{"compound": "perovskite-type NaTaO3", "system": "(111) epilayer, in-plane strain +2%, space group P21/c, pseudocubic a ≤ b ≤ c, monodomain, strain clamped, T = 0 K", "method": "GGA-PBEsol", "remark": "the same calculation in r2SCAN+rVV10 missed its lab check; a very soft mode makes the permittivity uncertain normal to the film; the soft mode is very sensitive to the pseudopotentials", "mean zero-frequency dielectric permittivity ε(0)": 560, "static εr perpendicular to the film surface": 292, "static dielectric constant along a": 473, "static relative permittivity along the b axis": 473, "static k value in the c direction": 750}
{"compound": "polar Pca2₁ phase of ZrO2 with 6.25 cat.% La and Cl on 3.12% of anion sites", "system": "fully relaxed Zr30La2O62Cl2 supercell, one special quasi-random structure", "method": "LDA", "mean static dielectric constant at fixed strain": 25.7, "static relative permittivity εr along the long axis a at constant strain": 22.4, "ε22^S (static)": 27.9, "εc at fixed strain (static, polar axis)": 26.9}
{"compound": "polar Pca2₁ phase of ZrO2 with 12.5 cat.% La and 6.25 cat.% W", "system": "fully relaxed Zr26La4W2O64 supercell, one special quasi-random structure", "method": "r²SCAN", "mean static dielectric constant at fixed strain": 31.2, "static relative permittivity εr along the long axis a at constant strain": 23.6, "ε22^S (static)": 35.8, "εc at fixed strain (static, polar axis)": 34.1}
{"compound": "polar orthorhombic (Pca21) HfO2 with La on 6.25% of the cation sites and compensating vacancies on 1.56% of the O sites", "system": "(001)-oriented film at 0% biaxial strain, single Hf30La2O63 special quasirandom structure", "method": "r²SCAN", "remark": "not checked against measurements", "mean static dielectric constant at fixed strain": 22.7, "κ along the surface normal of the film (static, fixed strain)": 23.8, "average ion-clamped dielectric constant ε∞": 4.68, "static relative permittivity εr along the long axis a at constant strain": 20.4, "ε22^S (static)": 24.1, "εc at fixed strain (static, polar axis)": 23.8}
{"compound": "ZrO2 in the tetragonal P42/nmc phase with 6.25% strontium and 12.5% tantalum substitution on the cation sublattice", "system": "fully relaxed Zr26Ta4Sr2O64 supercell, one special quasi-random structure", "method": "r2SCAN+rVV10", "remark": "this method missed its lab check; the tetragonal cell is distorted, and is tetragonal only on average; the atoms moved further after the cell was relaxed, which leaves some stress", "mean static dielectric constant at fixed strain": 38.3, "smallest principal value of εr^S (static)": 19.3, "intermediate principal static dielectric constant at constant strain": 46.0, "highest principal component of the static clamped-strain permittivity": 49.5}
{"compound": "vacancy-compensated, anion-doped Pca2₁ ZrO2 with C on 1.56% of anion sites and 1.56% of O sites empty", "system": "Zr32CO62 supercell, zero stress", "method": "r²SCAN", "mean static dielectric constant at fixed strain": 28.1, "static relative permittivity εr along the long axis a at constant strain": 21.8, "ε22^S (static)": 30.1, "εc at fixed strain (static, polar axis)": 32.3}
{"compound": "a (101) superlattice of rutile TiO2 and SnO2", "system": "3 and 1 cation planes in turn, stress-free, space group P21/c, the ideal rutile cell's axes, single domain at 0 K and fixed strain", "method": "LDA", "remark": "the same calculation in r2SCAN+rVV10 missed its lab check; the rutile cell can't hold a distortion that may lower it; functionals disagree on whether it's polar; undoped rutile TiO2 comes out much too soft", "mean zero-frequency dielectric permittivity ε(0)": 91.1, "cross-plane static dielectric constant κ": 42.2, "static dielectric constant along a": 107, "static relative permittivity along the b axis": 85.9, "static k value in the c direction": 80.4}
{"compound": "perovskite cell of 8 CaTiO3 units with co-substitution of 2 Ca by Nd and 2 Ti by Al", "system": "one SQS, stress-free, space group Pm, pseudocubic axes a ≤ b ≤ c, single domain at 0 K and fixed strain", "method": "r2SCAN+rVV10 with PBEsol's Born charges and ε∞", "remark": "this method missed its lab check; the perovskite cell's tilts and polarity may come from its cation order; functionals disagree over twofold along one direction; the cell is polar, so this may be a frozen ferroelectric's response; r2SCAN+rVV10 overestimates undoped CaTiO3's permittivity", "mean zero-frequency dielectric permittivity ε(0)": 123, "static dielectric constant along a": 215, "static relative permittivity along the b axis": 61.7, "static k value in the c direction": 92.9}
{"compound": "monoclinic (P21/c) HfO2 with Ag on 6.25% of the cation sites and compensating vacancies on 4.69% of the O sites", "system": "stress-free, one quasi-random Hf30Ag2O61 cell", "method": "GGA-PBEsol", "mean static dielectric constant at fixed strain": 17.6, "smallest principal value of εr^S (static)": 15.1, "intermediate principal static dielectric constant at constant strain": 18.4, "highest principal component of the static clamped-strain permittivity": 19.3}
{"compound": "lanthanum and hydrogen co-doped monoclinic ZrO2 (P21/c) with cation-site and anion-site dopant fractions of 3.12% and 1.56% respectively", "system": "fully relaxed Zr31LaO63H supercell, one special quasi-random structure", "method": "LDA", "mean static dielectric constant at fixed strain": 19.8, "smallest principal value of εr^S (static)": 16.2, "intermediate principal static dielectric constant at constant strain": 20.6, "highest principal component of the static clamped-strain permittivity": 22.5}
{"compound": "monoclinic HfO2, space group P21/c, with Ca on 3.12% and Ta on 6.25% of cation sites", "system": "fully relaxed Hf29Ta2CaO64 supercell, one special quasi-random structure", "method": "r²SCAN", "mean static dielectric constant at fixed strain": 18.2, "smallest principal value of εr^S (static)": 14.8, "intermediate principal static dielectric constant at constant strain": 19.0, "highest principal component of the static clamped-strain permittivity": 20.8}
{"compound": "rutile TiO2 codoped with 2 Al_Ti and 1 Mo_Ti per 16 f.u.", "system": "lowest-energy configuration found, relaxed at zero stress, space group Cm, ideal rutile axes a ≤ b, single domain, clamped, 0 K", "method": "r2SCAN+rVV10 with PBEsol's Born charges and ε∞", "remark": "this method missed its lab check; functionals disagree on whether it's polar; the cell is polar, so this may be a frozen ferroelectric's response; undoped rutile TiO2 comes out much too soft", "mean zero-frequency dielectric permittivity ε(0)": 201, "static dielectric constant along a": 207, "static relative permittivity along the b axis": 207, "static k value in the c direction": 189}
{"compound": "Hf-site co-substituted SrHfO3 perovskite (1 In + 1 Ta, 8-f.u. cell)", "system": "lowest-energy arrangement found, stress-free, space group P-1, pseudocubic axes with a ≤ b ≤ c, single domain at 0 K, clamped strain", "method": "GGA-PBEsol", "remark": "the same calculation in r2SCAN+rVV10 missed its lab check", "mean zero-frequency dielectric permittivity ε(0)": 31.6, "static dielectric constant along a": 34.2, "static relative permittivity along the b axis": 32.1, "static k value in the c direction": 28.4}
{"compound": "monoclinic HfO2, space group P21/c, with Ca on 3.12% and Mo on 3.12% of cation sites", "system": "fully relaxed Hf30CaMoO64 supercell, one special quasi-random structure", "method": "LDA", "mean static dielectric constant at fixed strain": 18.2, "smallest principal value of εr^S (static)": 14.8, "intermediate principal static dielectric constant at constant strain": 19.0, "highest principal component of the static clamped-strain permittivity": 20.9}
{"compound": "BaZrO3 perovskite (1 Al replacing Zr, 1 H interstitial, 8-f.u. cell)", "system": "most stable configuration found, fully relaxed, P1 symmetry, pseudocubic a ≤ b ≤ c, clamped single-domain values at 0 K", "method": "LDA", "remark": "the same calculation in r2SCAN+rVV10 missed its lab check; a very soft mode makes the permittivity uncertain along one axis; functionals disagree on whether it's polar; the cell is polar, so this may be a frozen ferroelectric's response", "mean zero-frequency dielectric permittivity ε(0)": 43.0, "static dielectric constant along a": 40.8, "static relative permittivity along the b axis": 41.9, "static k value in the c direction": 46.3}
{"compound": "rutile TiO2 with 3 P for Ti and 1 Li for Ti in 16 formula units", "system": "lowest arrangement found, stress-free, space group P1, the ideal rutile cell's axes a ≤ b, single domain at 0 K and fixed strain", "method": "GGA-PBEsol", "remark": "the same calculation in r2SCAN+rVV10 missed its lab check; the rutile cell can't hold a distortion that may lower it; the cell is polar, so this may be a frozen ferroelectric's response; undoped rutile TiO2 comes out much too soft", "mean zero-frequency dielectric permittivity ε(0)": 39.0, "static dielectric constant along a": 31.0, "static relative permittivity along the b axis": 34.7, "static k value in the c direction": 51.4}